Calculated properties

rev-vdW-DF2 gives a sheet of MoSeTe (space group P63mc) (1 layer) (remark: doubtful) an electron affinity of 4.39 eV.
HSE06@PBE gives a sheet of HgSO4 an electron affinity of 4.68 eV.